Relaxed structures from a DFT study of interstitial C in GeSi3 (P-4m2)

They can include metastable forms and reference structures, such as a clean host or a free molecule. Learned potentials proposed many of the starting structures, and made any amorphous part.

A periodic cell (CGe12Si36), relaxed in r2SCAN with forces of up to 0.23 eV/Å left:
49
Lattice="-3.8855 -7.7711 -5.4926 3.8855 -7.7711 5.4926 -7.7711 3.8855 5.4926" pbc="T T T"
C -3.86 -7.775 -4.344
Si -3.837 -6.048 -3.84
Si -5.854 -5.802 -2.674
Si -1.888 -9.75 -2.642
Si -1.911 -11.74 -1.386
Si -5.851 -7.767 -1.376
Si -1.899 -7.752 -1.398
Si -5.868 -3.863 -1.357
Si -1.937 -3.813 -1.34
Ge 0 -7.776 0.017
Ge -3.861 -7.735 -0.032
Ge -7.827 -3.862 0.037
Ge -3.905 -3.867 0.034
Ge 0.003 -3.629 0.039
Si -0.03 -9.85 1.313
Si -3.828 -9.692 1.315
Si -0.035 -5.721 1.329
Si -7.806 -5.825 1.408
Si -3.897 -5.825 1.409
Si -7.79 -1.904 1.403
Si -3.88 -1.938 1.427
Si 0.01 -1.731 1.654
Si -5.779 -9.649 2.594
Si -1.929 -9.739 2.723
Si -5.856 -5.832 2.746
Si -1.937 -5.817 2.733
Si -5.847 -1.911 2.748
Si -1.991 -1.972 2.832
Si -9.632 -1.869 2.853
Si -5.654 -11.628 3.833
Si 1.76 -7.815 3.803
Si -1.898 -7.781 4.04
Si -5.839 -7.806 4.055
Si -5.849 -3.878 4.072
Si -1.966 -3.918 4.119
Si -5.852 0.049 4.079
Ge -3.867 -7.789 5.427
Ge -7.758 -8.043 5.506
Ge 0.042 -7.802 5.469
Ge -3.914 -3.906 5.489
Ge 0.016 -3.902 5.471
Ge -3.911 0.027 5.486
Si -3.892 -5.864 6.839
Si 0.068 -5.851 6.84
Si -3.897 -1.938 6.837
Si -5.872 -5.934 8.112
Si -1.897 -5.875 8.12
Si -5.869 -1.898 8.131
Ge -3.899 -3.879 10.268

A periodic cell (CGe24Si72, charge +1, atomic moments summing to 0.5 μB), relaxed in r2SCAN with forces of up to 0.16 eV/Å left:
97
Lattice="7.7711 0 -10.9852 3.8855 11.6566 -5.4926 7.7711 3.8855 10.9852" pbc="T T T"
Si 9.714 9.691 -13.732
Si 13.359 11.554 -12.505
Si 9.708 7.755 -12.384
Si 9.654 11.618 -12.363
Ge 7.769 7.742 -10.973
Ge 11.66 7.786 -10.996
Ge 11.571 11.625 -10.94
Ge 7.873 3.764 -10.821
Si 11.685 5.865 -9.582
Si 7.755 9.683 -9.56
Si 11.644 9.699 -9.554
Si 15.513 13.596 -9.629
Si 7.685 1.673 -9.46
Si 7.784 5.806 -9.549
Si 10.188 2.47 -8.276
Si 13.607 9.732 -8.255
C 8.977 1.174 -8.239
Si 9.742 5.973 -8.248
Si 9.701 9.754 -8.228
Si 5.822 3.877 -6.909
Si 5.815 7.757 -6.886
Si 13.622 7.797 -6.9
Si 9.729 7.859 -6.868
Si 5.823 11.653 -6.892
Si 9.726 11.683 -6.885
Si 13.604 11.664 -6.905
Si 9.784 4.154 -6.782
Ge 7.767 3.884 -5.507
Ge 7.771 7.788 -5.503
Ge 11.685 7.807 -5.488
Ge 15.539 11.647 -5.493
Ge 7.767 11.66 -5.486
Ge 11.679 11.656 -5.481
Ge 11.749 3.95 -5.429
Si 3.885 1.925 -4.095
Si 7.783 1.939 -4.102
Si 3.875 5.787 -4.09
Si 7.794 5.843 -4.111
Si 3.86 9.636 -4.123
Si 7.781 9.718 -4.079
Si 11.696 9.716 -4.056
Si 15.551 9.709 -4.079
Si 11.739 13.614 -4.109
Si 15.56 13.59 -4.098
Si 11.702 5.894 -4.049
Si 5.836 1.953 -2.761
Si 9.717 1.951 -2.756
Si 5.846 5.826 -2.789
Si 9.731 5.843 -2.754
Si 5.805 9.609 -2.799
Si 1.956 1.939 -2.735
Si 1.94 5.806 -2.726
Si 13.642 5.843 -2.713
Si 9.731 9.723 -2.749
Si 13.643 9.68 -2.691
Si 13.643 13.595 -2.737
Si 5.891 3.907 -1.455
Si 1.956 3.862 -1.371
Si 9.731 3.897 -1.42
Si 13.566 3.856 -1.449
Si 5.836 7.728 -1.411
Si 9.73 7.782 -1.409
Si 13.603 11.649 -1.397
Si 9.698 11.676 -1.426
Si 13.679 7.732 -1.303
Ge 7.652 11.729 -0.156
Ge 3.959 3.98 -0.074
Ge 7.8 3.904 -0.015
Ge 11.658 3.875 -0.008
Ge 7.779 7.784 -0.018
Ge 11.671 7.767 0.006
Ge 11.644 11.662 -0.008
Ge 15.503 15.506 0.026
Si 4.145 2.025 1.279
Si 7.728 9.774 1.313
Si 7.772 5.845 1.389
Si 11.609 5.818 1.391
Si 11.651 9.717 1.392
Si 11.649 13.596 1.402
Si 9.69 5.826 2.748
Si 5.848 5.858 2.746
Si 9.676 9.725 2.686
Si 13.592 9.711 2.746
Si 9.685 13.569 2.707
Si 5.96 1.979 2.763
Si 13.494 5.79 2.786
Si 13.585 13.583 2.761
Si 5.868 3.924 4.092
Si 9.709 3.884 4.09
Si 9.699 7.785 4.06
Si 9.687 11.634 4.061
Ge 11.615 15.437 5.431
Ge 7.79 3.892 5.51
Ge 11.644 7.749 5.476
Ge 7.784 7.776 5.498
Ge 11.621 11.591 5.468
Si 7.792 5.836 6.904

A periodic cell (CGe12Si36), relaxed in r2SCAN with forces of up to 0.28 eV/Å left:
49
Lattice="-3.8855 -7.7711 -5.4926 3.8855 -7.7711 5.4926 -7.7711 3.8855 5.4926" pbc="T T T"
Si -5.763 -5.886 -2.833
Si -2.013 -9.74 -2.71
Si -5.838 -3.991 -1.464
Si -1.863 -3.97 -1.475
Si -1.965 -11.693 -1.388
Si -5.867 -7.792 -1.448
Si -1.931 -7.785 -1.403
Ge -7.811 -4.017 -0.113
Ge -3.841 -3.964 -0.136
Ge -3.916 -7.781 -0.033
Ge -7.695 -7.746 0.098
Ge -0.06 -3.883 0.097
Ge -0.102 -7.861 0.15
Si -7.524 -2.044 1.127
Si -4.05 -1.968 1.13
Si 0.138 -13.66 1.361
Si -3.901 -9.739 1.367
Si -0.029 -5.855 1.439
Si -7.821 -5.809 1.447
Si -3.939 -5.821 1.36
Si -0.026 -9.819 1.472
Si -0.124 -1.939 1.456
C -5.782 -2.096 1.649
Si -5.834 -9.748 2.736
Si -2.005 -5.842 2.719
Si -9.464 -2.01 2.663
Si -2.164 -1.961 2.706
Si -1.983 -9.787 2.754
Si -5.864 -5.792 2.756
Si -5.888 -1.979 3.394
Si -5.853 -11.746 4.01
Si -5.861 -7.776 4.03
Si -1.962 -7.788 4.018
Si 1.984 -7.788 4.024
Si -2.012 -3.905 4.058
Si -5.814 0.117 4.326
Si -5.89 -4.056 4.36
Ge -3.915 -7.797 5.401
Ge 0.026 -7.758 5.359
Ge -7.765 -7.812 5.486
Ge -0.053 -3.914 5.471
Ge -7.758 3.829 5.464
Ge -3.849 -3.953 5.589
Si 0.024 -5.888 6.831
Si -3.862 -5.943 6.892
Si -3.879 -1.959 6.903
Si -5.798 -5.883 8.234
Si -1.913 -5.93 8.207
Si -5.823 -1.951 8.222

A periodic cell (CGe12Si36, charge -1, atomic moments summing to 0.4 μB), relaxed in r2SCAN with forces of up to 0.27 eV/Å left:
49
Lattice="-3.8855 -7.7711 -5.4926 3.8855 -7.7711 5.4926 -7.7711 3.8855 5.4926" pbc="T T T"
Si -1.96 -5.818 -2.716
Si -5.755 -5.846 -2.588
Si -1.779 -11.646 -1.638
Si -5.783 -7.841 -1.352
Si -1.95 -7.791 -1.4
Si -1.954 -3.866 -1.387
Si -5.767 -3.839 -1.36
Ge -0.028 -15.504 0.031
Ge -7.742 -7.778 0.013
Ge -0.014 -3.896 0.03
Ge -7.738 -3.848 0
Ge -0.061 -11.622 0.056
Ge -3.868 -8.021 0.053
Ge -3.871 -3.871 0.066
C -3.795 -11.616 1.148
Si -3.917 -5.961 1.331
Si -3.908 -1.804 1.346
Si -0.03 -13.579 1.442
Si -0.02 -9.668 1.437
Si 0.003 -5.855 1.386
Si -7.723 -5.801 1.363
Si -7.77 -1.93 1.441
Si -0.009 -1.926 1.386
Si -3.835 -9.899 1.644
Si -2.001 -5.905 2.64
Si -9.673 -5.767 2.659
Si -1.983 -1.887 2.679
Si -5.837 -9.675 2.843
Si 1.931 -9.668 2.783
Si -5.811 -5.84 2.754
Si -5.804 -1.919 2.761
Si -1.869 -9.618 2.885
Si -2.077 -3.917 3.827
Si 1.922 -7.694 4.1
Si -5.774 -3.883 4.073
Si -5.836 -0.017 4.147
Si -5.852 -11.632 4.154
Si -5.866 -7.737 4.166
Si -1.924 -7.672 4.175
Ge 0.01 -4.275 4.792
Ge -7.744 -3.891 5.463
Ge -3.808 -3.915 5.469
Ge -3.895 -7.744 5.553
Ge 0.009 -7.427 5.564
Si -3.789 -1.977 6.847
Si -3.869 -5.809 6.945
Si 0.039 -5.548 7.213
Si -5.737 -1.975 8.125
Si -1.978 -5.835 8.359

A periodic cell (CGe12Si36, charge +1, atomic moments summing to 0.5 μB), relaxed in r2SCAN with forces of up to 0.19 eV/Å left:
49
Lattice="-3.8855 -7.7711 -5.4926 3.8855 -7.7711 5.4926 -7.7711 3.8855 5.4926" pbc="T T T"
C -3.861 -7.769 -4.305
Si -3.855 -6.013 -3.799
Si -1.866 -9.733 -2.598
Si -5.873 -5.819 -2.618
Si -1.852 -5.784 -2.604
Si -1.91 -11.727 -1.351
Si -5.853 -7.767 -1.308
Si -1.899 -7.757 -1.33
Si -5.84 -3.862 -1.326
Si -1.939 -3.823 -1.322
Ge 0.024 -11.896 0.046
Ge -3.859 -11.666 0.022
Ge -3.864 -7.742 0.026
Ge -7.797 -7.753 0.056
Ge 0.018 -7.774 0.057
Ge -7.785 -3.876 0.084
Ge -3.891 -3.877 0.072
Ge 0.007 -3.654 0.056
Si -0.021 -9.829 1.367
Si -3.829 -9.699 1.375
Si -0.027 -5.727 1.369
Si -7.768 -1.915 1.441
Si -7.781 -5.831 1.457
Si -3.885 -5.829 1.454
Si -3.881 -1.94 1.46
Si 0.017 -1.757 1.692
Si -5.78 -9.663 2.661
Si -1.922 -9.734 2.767
Si -5.837 -5.838 2.795
Si -1.927 -5.816 2.772
Si -5.834 -1.925 2.797
Si -1.997 -1.948 2.878
Si -5.619 -11.655 3.897
Si 1.755 -7.796 3.868
Si -5.82 -7.81 4.105
Si -1.901 -7.778 4.085
Si -5.833 -3.886 4.118
Si -1.94 -3.912 4.148
Si -5.833 0.035 4.123
Ge -3.859 -7.792 5.479
Ge 0.028 -7.799 5.518
Ge -3.893 -3.902 5.519
Si -3.876 -5.859 6.876
Si 0.066 -5.847 6.88
Si -3.886 -1.951 6.888
Si -5.852 -5.918 8.159
Si -1.893 -5.888 8.166
Si -5.859 -1.891 8.172
Ge -3.88 -3.886 10.28

A periodic cell (CGe12Si36, charge +1, net moment 1 μB), relaxed in HSE06 with forces of up to 0.22 eV/Å left:
49
Lattice="-3.8855 -7.7711 -5.4926 3.8855 -7.7711 5.4926 -7.7711 3.8855 5.4926" pbc="T T T"
Si -3.94 -6.121 -3.969
C -2.651 -6.652 -2.752
Si -5.917 -5.887 -2.727
Si -2.177 -7.915 -1.509
Si -5.869 -7.828 -1.404
Si -5.827 -3.913 -1.447
Si -1.915 -3.65 -1.355
Si -1.878 -11.783 -1.346
Ge -3.975 -7.859 0.045
Ge -7.768 -3.913 -0.02
Ge -3.897 -3.949 -0.034
Si -7.503 -1.879 1.214
Si -0.027 -9.732 1.304
Si -0.002 -5.882 1.322
Si -3.817 -1.993 1.348
Si -3.906 -9.794 1.411
Si -3.874 -5.884 1.376
Si -7.759 -5.847 1.396
Si 0.039 -2.024 1.411
Si -5.844 -9.748 2.743
Si -1.935 -9.746 2.7
Si -9.688 -5.984 2.75
Si -5.818 -5.856 2.729
Si -1.913 -5.837 2.682
Si -5.713 -1.951 2.732
Si -1.911 -1.988 2.73
Si -9.237 -1.447 2.652
Si -1.878 -7.777 3.993
Si -5.845 -3.906 4.047
Si -5.831 -11.676 4.079
Si -5.81 -7.808 4.077
Si 1.937 -7.763 4.051
Si -1.93 -3.922 4.057
Si -5.804 -0.005 4.053
Ge -7.88 -3.89 5.335
Ge -3.806 -7.692 5.374
Ge -3.888 -3.88 5.449
Ge -7.784 3.752 5.444
Ge 0.01 -7.814 5.461
Ge 0.009 -3.935 5.473
Ge -7.718 -0.029 5.474
Ge -3.903 -0.02 5.496
Ge -7.672 -7.927 5.601
Si -3.866 -5.812 6.846
Si -0.03 -5.874 6.852
Si -3.89 -1.963 6.875
Si -5.839 -5.735 8.141
Si -1.945 -5.837 8.216
Si -5.834 -1.973 8.198

A periodic cell (CGe12Si36), relaxed in HSE06 with forces of up to 0.23 eV/Å left:
49
Lattice="-3.8855 -7.7711 -5.4926 3.8855 -7.7711 5.4926 -7.7711 3.8855 5.4926" pbc="T T T"
Si -3.938 -6.145 -3.935
C -2.622 -6.723 -2.814
Si -5.917 -5.868 -2.728
Si -2.182 -7.921 -1.547
Si -5.85 -7.814 -1.399
Si -5.848 -3.905 -1.426
Si -1.915 -3.657 -1.394
Si -1.873 -11.814 -1.346
Ge -0.127 -7.777 -0.174
Ge -3.939 -7.87 0.044
Ge -7.783 -3.877 0.018
Ge -3.887 -3.947 -0.047
Ge -0.041 -0.116 -0.042
Si -0.041 -9.738 1.281
Si -0.004 -5.878 1.306
Si -3.8 -1.995 1.347
Si -7.498 -1.841 1.252
Si -3.919 -9.799 1.417
Si -3.871 -5.885 1.368
Si -7.761 -5.835 1.407
Si 0.054 -2.022 1.411
Si -1.939 -9.749 2.698
Si -5.811 -5.852 2.732
Si -1.909 -5.833 2.677
Si -1.893 -1.977 2.73
Si -5.689 -1.939 2.73
Si -9.277 -1.499 2.657
Si -5.847 -9.751 2.757
Si -9.682 -6.007 2.771
Si -1.876 -7.775 3.987
Si 1.93 -7.785 4.033
Si -5.845 -3.896 4.047
Si -5.847 -11.67 4.106
Si -5.81 -7.804 4.088
Si -1.927 -3.914 4.054
Si -5.799 0.003 4.057
Ge -3.795 -7.683 5.381
Ge -3.887 -3.866 5.449
Ge 0.011 -7.81 5.461
Ge 0.011 -3.94 5.475
Ge -7.73 -0.016 5.46
Ge -3.89 -0.003 5.495
Ge -7.677 -7.958 5.614
Si -3.869 -5.797 6.848
Si -0.037 -5.872 6.863
Si -3.889 -1.95 6.878
Si -5.857 -5.739 8.123
Si -1.95 -5.824 8.224
Si -5.842 -1.989 8.194

A periodic cell (CGe12Si36, charge -1, net moment 1 μB), relaxed in HSE06:
49
Lattice="-3.8855 -7.7711 -5.4926 3.8855 -7.7711 5.4926 -7.7711 3.8855 5.4926" pbc="T T T"
Si -1.96 -5.867 -2.761
Si -5.79 -5.836 -2.782
Si -5.776 -7.778 -1.471
Si -1.956 -7.795 -1.452
Si -1.868 -11.452 -1.369
Si -5.823 -3.915 -1.406
Si -1.881 -4.024 -1.324
Ge -7.699 -7.715 -0.076
Ge -0.057 -7.873 -0.007
Ge -3.869 -7.811 -0.013
Ge -7.792 -3.881 -0.012
Ge -3.881 -3.942 0.012
Ge 0.065 -4.073 0.152
Si -0.002 -13.618 1.33
Si -0.058 -1.962 1.298
Si -3.77 -9.765 1.372
Si -3.935 -5.877 1.401
Si -7.775 -5.818 1.387
Si -7.778 -1.955 1.41
Si 0.082 -9.763 1.461
Si -3.927 -2.034 1.458
Si -0.05 -6.114 1.562
Si -5.671 -9.713 2.725
C 1.215 -6.663 2.719
Si -9.769 -5.768 2.66
Si -1.941 -1.986 2.734
Si 1.986 -9.865 2.823
Si -1.874 -9.746 2.762
Si -2.029 -5.877 2.774
Si -5.85 -5.827 2.764
Si -5.856 -1.988 2.796
Si 1.679 -7.877 3.958
Si -5.859 -11.653 4.063
Si -5.819 -7.778 4.079
Si -1.964 -7.812 4.126
Si -1.947 -3.92 4.095
Si -5.831 -0.035 4.123
Si -5.851 -3.907 4.15
Ge 3.737 -7.734 5.331
Ge -3.901 -7.779 5.513
Ge -7.73 -7.739 5.517
Ge -3.88 -3.881 5.542
Ge 0.035 -3.946 5.463
Ge -0.056 -7.876 5.577
Si -3.616 -1.852 6.793
Si 0.015 -5.881 6.892
Si -3.875 -5.844 6.928
Si -1.926 -5.852 8.257
Si -5.205 -1.654 8.416

A periodic cell (CGe12Si36, charge -2), relaxed in HSE06 with forces of up to 0.10 eV/Å left:
49
Lattice="-3.8855 -7.7711 -5.4926 3.8855 -7.7711 5.4926 -7.7711 3.8855 5.4926" pbc="T T T"
Si -5.765 -5.843 -2.816
C -2.024 -7.783 -2.483
Si -1.943 -11.39 -1.487
Si -5.73 -7.801 -1.474
Si -1.936 -4.351 -1.48
Si -5.778 -3.912 -1.468
Si -1.961 -7.138 -0.801
Ge -7.725 -3.916 -0.092
Ge -3.863 -11.643 -0.037
Ge -3.839 -3.982 -0.045
Ge -3.979 -7.787 0.204
Ge 0.06 -7.752 0.225
Si -0.057 -13.589 1.182
Si -0.05 -2.054 1.226
Si -7.725 -1.925 1.233
Si -7.763 -5.87 1.287
Si -3.849 -1.99 1.324
Si -3.916 -9.783 1.457
Si 0.095 -9.768 1.468
Si -3.968 -5.801 1.495
Si 0.079 -5.753 1.47
Si -9.74 -2.207 2.363
Si -9.757 -5.625 2.499
Si -1.91 -9.728 2.719
Si -1.926 -5.797 2.724
Si -5.831 -1.962 2.658
Si -1.9 -1.985 2.686
Si -5.874 -9.742 2.753
Si -5.915 -5.779 2.774
Si 1.978 -5.664 2.799
Si 1.995 -9.862 2.855
Si -5.85 -7.761 4.043
Si -1.912 -7.755 4.024
Si 1.938 -7.764 3.957
Si -5.805 -0.019 3.989
Si -5.852 -11.688 4.069
Si -1.959 -3.881 4.088
Si -5.928 -3.844 4.108
Ge 0.035 -7.788 5.435
Ge 3.816 -7.84 5.408
Ge -7.804 -7.682 5.418
Ge -3.866 -7.728 5.399
Ge -7.777 -0.115 5.361
Ge -3.827 -0.031 5.375
Ge -3.936 -3.892 5.475
Si 0.043 -5.845 6.835
Si -3.917 -5.841 6.874
Si -3.907 -1.926 6.854
Si -1.929 -5.827 8.165

A periodic cell (CGe12Si36, charge +2), relaxed in HSE06 with forces of up to 0.19 eV/Å left:
49
Lattice="-3.8855 -7.7711 -5.4926 3.8855 -7.7711 5.4926 -7.7711 3.8855 5.4926" pbc="T T T"
C -3.887 -7.776 -4.391
Si -3.869 -6.024 -3.86
Si -5.902 -5.837 -2.651
Si -1.933 -11.72 -1.408
Si -5.838 -3.857 -1.391
Si -1.963 -3.828 -1.385
Si -5.855 -7.765 -1.327
Si -1.932 -7.76 -1.35
Ge -3.881 -7.738 0.01
Ge -7.773 -3.879 0.041
Ge -3.904 -3.883 0.021
Ge -0.007 -3.671 -0.008
Si -0.03 -9.82 1.312
Si -3.839 -9.701 1.341
Si -0.05 -5.735 1.314
Si -7.775 -5.826 1.417
Si -3.896 -5.82 1.417
Si -7.763 -1.916 1.395
Si -3.888 -1.947 1.412
Si -0.009 -1.755 1.635
Si -5.793 -9.65 2.63
Si -1.926 -9.725 2.715
Si -1.938 -5.827 2.725
Si -5.837 -5.833 2.762
Si -5.835 -1.925 2.756
Si -9.635 -5.824 2.853
Si -9.619 -1.929 2.852
Si -2.028 -1.933 2.857
Si -5.589 -11.648 3.85
Si 1.715 -7.789 3.836
Si -1.916 -7.78 4.046
Si -5.815 -7.798 4.076
Si -5.838 -3.879 4.074
Si -1.942 -3.917 4.093
Si -5.828 0.031 4.085
Ge -3.861 -7.786 5.448
Ge -7.757 -8.004 5.478
Ge -0.003 -7.795 5.493
Ge -7.754 -3.891 5.498
Ge -3.897 -3.893 5.467
Ge 0.01 -3.881 5.465
Ge -3.925 0.013 5.523
Si -3.872 -5.845 6.827
Si 0.058 -5.831 6.829
Si -3.889 -1.957 6.849
Si -5.848 -5.904 8.11
Si -1.902 -5.883 8.133
Si -5.871 -1.9 8.12
Ge -3.881 -3.873 10.211

A periodic cell (CGe12Si36, charge +4), relaxed in HSE06 with forces of up to 0.19 eV/Å left:
49
Lattice="-3.8855 -7.7711 -5.4926 3.8855 -7.7711 5.4926 -7.7711 3.8855 5.4926" pbc="T T T"
Si -1.958 -9.699 -2.757
Si -5.613 -5.838 -2.785
Si -1.988 -5.819 -1.909
Si -1.949 -11.664 -1.409
Si -5.82 -7.755 -1.384
Si -5.772 -3.907 -1.411
Si -1.953 -8.011 -1.127
Si -1.945 -3.649 -1.108
Ge -7.781 -3.958 -0.136
Ge -3.869 -11.657 -0.012
Ge -3.967 -7.787 0.102
Ge 0.068 -7.8 0.097
Ge -3.965 -3.838 0.119
Ge 0.074 -3.844 0.111
Si 0.216 -13.62 1.209
Si -7.934 -1.959 1.21
Si -7.808 -5.82 1.38
Si -3.876 -9.773 1.472
Si 0.033 -9.786 1.472
Si -3.892 -5.814 1.477
Si 0.005 -5.827 1.46
Si -3.995 -1.881 1.501
Si -0.037 -1.885 1.477
C -9.679 -1.959 1.812
Si -5.863 -9.718 2.703
Si -5.879 -5.796 2.703
Si -6.033 -1.921 2.722
Si -1.917 -9.722 2.761
Si -1.938 -5.819 2.766
Si -1.996 -1.926 2.776
Si -5.83 -11.696 4.004
Si -5.844 -7.752 4.014
Si -1.907 -7.771 4.1
Si 1.942 -7.786 4.079
Si -5.872 -3.875 4.075
Si -1.941 -3.884 4.122
Si -5.872 0.019 4.079
Ge -7.749 -7.714 5.403
Ge -3.907 -7.714 5.367
Ge -3.916 -3.883 5.444
Ge -3.913 0.014 5.438
Ge 0.024 -7.775 5.482
Si -3.853 -5.848 6.867
Si 0.137 -5.844 6.907
Si -3.904 -1.943 6.865
Si -5.776 -5.852 8.228
Si -1.879 -5.851 8.151
Si -5.809 -1.945 8.233
Ge -3.862 -3.965 10.882

A periodic cell (CGe12Si36, net moment 2 μB), relaxed in HSE06 with forces of up to 0.17 eV/Å left:
49
Lattice="-3.8855 -7.7711 -5.4926 3.8855 -7.7711 5.4926 -7.7711 3.8855 5.4926" pbc="T T T"
Si -3.968 -6.117 -3.991
C -2.69 -6.63 -2.779
Si -5.929 -5.893 -2.733
Si -2.173 -7.867 -1.529
Si -1.871 -11.753 -1.354
Si -5.869 -7.829 -1.402
Si -5.819 -3.92 -1.442
Si -1.884 -3.674 -1.347
Ge -3.965 -7.861 0.039
Ge -3.873 -3.951 -0.033
Ge -7.756 -3.912 -0.007
Ge 0.086 -11.835 0.122
Si -0.028 -9.743 1.299
Si 0.009 -5.875 1.317
Si -3.795 -1.991 1.347
Si -7.499 -1.893 1.253
Si -3.907 -9.796 1.41
Si -7.755 -5.853 1.406
Si -3.873 -5.889 1.381
Si 0.063 -2.015 1.412
Si -9.285 -1.381 2.569
Si -5.844 -9.754 2.746
Si -1.932 -9.752 2.698
Si -5.813 -5.869 2.746
Si -1.903 -5.833 2.678
Si -5.692 -1.958 2.721
Si -1.891 -1.987 2.724
Si -9.682 -5.955 2.769
Si -1.882 -7.774 3.983
Si 1.932 -7.756 4.032
Si -5.842 -3.905 4.049
Si -5.833 -11.68 4.094
Si -5.811 -7.823 4.097
Si -1.933 -3.921 4.059
Si -5.809 -0.013 4.052
Ge -7.884 -3.882 5.332
Ge -3.794 -7.732 5.386
Ge -7.805 3.753 5.44
Ge 0.01 -7.812 5.452
Ge -3.892 -3.902 5.462
Ge 0.014 -3.936 5.467
Ge -7.716 -0.013 5.488
Ge -3.905 -0.023 5.496
Si -0.042 -5.875 6.853
Si -3.883 -5.84 6.858
Si -3.891 -1.97 6.875
Si -5.857 -5.755 8.162
Si -1.954 -5.838 8.223
Si -5.835 -1.953 8.203

A periodic cell (CGe12Si36), relaxed in HSE06:
49
Lattice="-3.8855 -7.7711 -5.4926 3.8855 -7.7711 5.4926 -7.7711 3.8855 5.4926" pbc="T T T"
Si -3.94 -6.14 -3.923
C -2.666 -6.677 -2.745
Si -5.927 -5.875 -2.735
Si -2.18 -7.919 -1.541
Si -5.852 -7.82 -1.402
Si -5.837 -3.913 -1.437
Si -1.907 -3.65 -1.406
Si -1.877 -11.803 -1.348
Ge -0.125 -7.78 -0.17
Ge -3.876 -3.95 -0.058
Ge -3.941 -7.878 0.044
Ge -7.772 -3.882 0.007
Ge -0.032 -0.112 -0.034
Si -0.037 -9.737 1.288
Si -0.002 -5.874 1.306
Si -3.797 -2.002 1.345
Si -7.502 -1.853 1.25
Si -3.922 -9.803 1.421
Si -3.867 -5.887 1.36
Si -7.754 -5.837 1.398
Si 0.063 -2.023 1.413
Si -1.941 -9.749 2.701
Si -5.808 -5.855 2.726
Si -1.909 -5.836 2.673
Si -1.887 -1.978 2.724
Si -5.688 -1.943 2.725
Si -9.278 -1.503 2.657
Si -5.847 -9.755 2.761
Si -9.67 -5.996 2.768
Si -1.88 -7.775 3.99
Si 1.936 -7.774 4.041
Si -5.844 -3.899 4.042
Si -1.926 -3.915 4.046
Si -5.843 -11.674 4.107
Si -5.814 -7.805 4.087
Si -5.802 -0.001 4.053
Ge -3.802 -7.689 5.383
Ge -3.884 -3.867 5.444
Ge 0.009 -7.816 5.46
Ge 0.007 -3.941 5.474
Ge -7.729 -0.013 5.459
Ge -3.893 -0.008 5.492
Ge -7.682 -7.954 5.612
Si -3.874 -5.798 6.845
Si -0.047 -5.875 6.858
Si -3.887 -1.953 6.879
Si -5.855 -5.725 8.129
Si -1.957 -5.827 8.222
Si -5.84 -1.982 8.197

A periodic cell (CGe12Si36, charge +1, net moment 1 μB), relaxed in DD-RSH-CAM with forces of up to 0.17 eV/Å left:
49
Lattice="-3.8855 -7.7711 -5.4926 3.8855 -7.7711 5.4926 -7.7711 3.8855 5.4926" pbc="T T T"
Si -3.942 -6.123 -3.964
C -2.651 -6.653 -2.752
Si -5.919 -5.885 -2.727
Si -2.179 -7.917 -1.512
Si -5.828 -3.912 -1.453
Si -5.869 -7.827 -1.41
Si -1.916 -3.648 -1.36
Si -1.874 -11.785 -1.348
Ge -3.977 -7.86 0.049
Ge -3.898 -3.952 -0.034
Ge -7.769 -3.914 -0.02
Si -7.502 -1.878 1.217
Si -0.029 -9.732 1.305
Si -0.001 -5.884 1.326
Si -3.906 -9.796 1.418
Si -3.873 -5.884 1.383
Si -7.758 -5.847 1.401
Si -3.816 -1.995 1.352
Si 0.041 -2.025 1.419
Si -5.846 -9.747 2.744
Si -1.934 -9.745 2.699
Si -5.818 -5.856 2.73
Si -1.911 -5.835 2.682
Si -5.712 -1.951 2.733
Si -1.911 -1.988 2.731
Si -9.238 -1.448 2.652
Si -9.686 -5.985 2.752
Si -1.877 -7.777 3.986
Si 1.937 -7.763 4.046
Si -5.845 -3.906 4.043
Si -5.805 -0.004 4.046
Si -5.831 -11.675 4.074
Si -5.811 -7.807 4.073
Si -1.93 -3.922 4.053
Ge -7.882 -3.89 5.332
Ge -3.805 -7.69 5.373
Ge -3.888 -3.879 5.45
Ge -7.783 3.749 5.444
Ge 0.009 -7.815 5.461
Ge 0.01 -3.935 5.472
Ge -7.718 -0.029 5.473
Ge -3.904 -0.019 5.495
Ge -7.669 -7.93 5.605
Si -0.03 -5.874 6.855
Si -3.866 -5.812 6.852
Si -3.891 -1.962 6.879
Si -5.841 -5.734 8.138
Si -1.945 -5.835 8.216
Si -5.835 -1.973 8.198

A periodic cell (CGe12Si36), relaxed in DD-RSH-CAM with forces of up to 0.18 eV/Å left:
49
Lattice="-3.8855 -7.7711 -5.4926 3.8855 -7.7711 5.4926 -7.7711 3.8855 5.4926" pbc="T T T"
Si -3.94 -6.147 -3.93
C -2.621 -6.725 -2.815
Si -5.919 -5.866 -2.727
Si -2.183 -7.923 -1.549
Si -5.85 -7.814 -1.404
Si -5.851 -3.903 -1.431
Si -1.918 -3.655 -1.399
Si -1.87 -11.817 -1.348
Ge -0.128 -7.777 -0.175
Ge -3.941 -7.87 0.047
Ge -7.785 -3.876 0.019
Ge -3.889 -3.949 -0.048
Ge -0.04 -0.12 -0.041
Si -0.042 -9.739 1.282
Si -0.003 -5.878 1.309
Si -7.496 -1.839 1.255
Si -3.92 -9.8 1.424
Si -3.87 -5.884 1.374
Si -7.76 -5.834 1.412
Si -3.799 -1.997 1.351
Si 0.055 -2.025 1.418
Si -1.938 -9.749 2.697
Si -5.811 -5.852 2.733
Si -1.907 -5.831 2.676
Si -1.892 -1.977 2.731
Si -5.687 -1.94 2.731
Si -9.277 -1.499 2.656
Si -5.848 -9.75 2.758
Si -9.679 -6.008 2.773
Si -1.874 -7.774 3.979
Si 1.93 -7.785 4.028
Si -5.845 -3.896 4.043
Si -1.927 -3.914 4.05
Si -5.846 -11.668 4.102
Si -5.811 -7.804 4.084
Si -5.799 0.004 4.05
Ge -3.793 -7.68 5.379
Ge -3.887 -3.865 5.449
Ge 0.011 -7.811 5.462
Ge 0.012 -3.94 5.474
Ge -7.731 -0.017 5.458
Ge -3.891 -0.001 5.495
Ge -7.674 -7.963 5.617
Si -0.038 -5.872 6.867
Si -3.869 -5.796 6.853
Si -3.89 -1.948 6.883
Si -5.858 -5.738 8.121
Si -1.95 -5.822 8.224
Si -5.842 -1.989 8.194
